Computed values

Q: What does r²SCAN+rVV10 give for the etch step (*O)2SiCl2 + HF(g) → (*O)SiCl2F + *OH (HF breaking the Si-O back bond) on hydroxylated (0001) surface of α-quartz SiO2 with 9.7 geminal Si-OH groups per nm² (A_cell = 1.44 nm²)?
A: The length of the new Si-F bond in the product is 1.59 Å and the length of the new O-H bond in the product is 0.97 Å.

Q: What does HSE give for the F_O defect in melt-quenched amorphous InGaZnO4 (quench rate: 270 K/ps) (replacing O that had bonds to Ga (1.84 Å), Zn (1.98 and 2.15 Å) and In (2.20 Å), n-type limit (E_F at CBM), ½F2 and ½O2 reservoirs) (remark: a learned potential made the glass; not checked against measurements; one site in one model)?
A: The formation energy (charge +1) is -0.35 eV and the formation energy (charge -1) is 0.45 eV.

Q: What does r²SCAN+rVV10 give for AlHMe2 adsorbed on amorphous HfO2 with 6.7 OH per nm² (coverage 0.84 per nm², intact) (remark: one small patch, and a learned potential made the glass)?
A: The deformation energy of the surface is 0.49 eV, the deformation energy of the adsorbate is 0.54 eV, the interaction energy of the deformed adsorbate and surface is -3.20 eV and the nonlocal dispersion term of the adsorption energy is -0.36 eV.

Q: What does HISS give for Al-site Ir (Ir_Al) in α-Al2O3 (net spin moment: 2 μB for charge -2, 1 μB for charge -3) (remark: one charge is never the lowest (negative U); the spin is unsure; this method missed its lab check)?
A: The transition level above valence band (-2/-3) is 7.94 eV and the transition level below conduction band (-2/-3) is 1.50 eV.

Task: estimate the rev-vdW-DF2 result for an ordered monolayer of the thiol C7H8S (R-SH → RS* + ½ H2, R = benzyl) on bare Ru(0001) (4.54 molecules per nm², 2 per cell) (remark: this kind of calculation missed its lab check; such tilts were far too large).
Answer: mean tilt of the tails from the surface normal 34.5 degrees

Q: What does PBE0-D3(BJ)/SMD//B3LYP-D4 give for Si–Si bond oxidation in Si(SiH3)F2-SiH3 (Si cluster model) by aqueous ClO⁻ (1 M etchant, 3 extra explicit solvent waters, competing path to the lowest found, oxidation in multiple steps) (remark: this method missed its lab check)?
A: The Gibbs energy barrier at 25 °C (largest rise from the reactants or any minimum reached first) is 39.0 kJ/mol.